Simulation summary

GaSeCl (space group P-3m1) by HSE06+D3 -> ΔEf -1.0 eV atom⁻¹
InO3Sc (space group R3c) by r²SCANh -> ΔEf -2.8 eV atom⁻¹